Simulation summary

HSE06 run on U2Hf (space group No. 191) finished: lowest optical phonon at the zone centre (negative if imaginary) = 97.43 cm⁻¹
SevenNet-0 (machine-learned potential) run on BaCd4GeSi2 (space group No. 123) finished: volume = 24.1 Å³/atom
SevenNet-l3i5 (machine-learned potential) run on CeAu6Si2 (space group No. 123) (remark: without LO-TO splitting) finished: highest zone-center phonon frequency = 406 cm-1
PBEsol run on Cd2Mg4Se3Te3 (space group No. 156) finished: volume = 30.1 Å³/atom
HSE06 run on Fe5Zn (space group Cmmm) finished: density of states within about 0.2 eV of the Fermi level = 0.391 states/eV per atom, spin polarisation near the Fermi level = -39.46 %, largest spin moment on one atom = 3.061 μB
LDA+U run on RuAu2O2F4 (space group No. 12) finished: volume = 14.6 Å³/atom
PET-OMAD-S (machine-learned potential) run on Ba2AlGaSn2H2 (space group No. 156), under uniaxial strain of +0.75% in the [0001] direction finished: energy relative to the unstrained cell = 0.138 meV/atom, uniaxial stress, positive in tension = 0.257 GPa
rVV10 run on Bi4SeS2 (space group No. 166) finished: density of states within about 0.2 eV of the Fermi level = 0.183 states/eV per atom
r2SCAN run on YTi3N4 (space group P63/mmc) finished: bulk modulus = 254 GPa
LDA run on Y3ScGeBiS2 (space group No. 6) finished: density of states within about 0.2 eV of the Fermi level = 0.308 states/eV per atom
vdW-DF3-opt2 run on In2PSb (space group No. 115), under 4.5 GPa finished: volume = 22.9 Å³/atom
SevenNet-l3i5 (machine-learned potential) run on Al2AgAuO4 (space group P-6m2) finished: volume = 11.5 Å³/atom